Simulation summary

- alpha-quartz SiO₂, +0.5% biaxial strain in the (0001) plane: r2SCAN mean electron effective mass 0.50 m_e; vs measured: SiO2 (amorphous): electron mass 0.5 m_e (film, tunnelling effective mass, thermally grown thin oxide, Fowler-Nordheim tunnelling)
- VSnSe₄ (#164): PBE+D3(BJ) volume 22.3 Å³/atom